Calculations on Pt₂ZnRb₂O₆ [C2/m] with HSE06 yield a calculated E_g^dir of 3.70 eV, a calculated band gap including spin-orbit coupling of 3.54 eV and a calculated minimum direct band gap with spin-orbit coupling of 3.68 eV.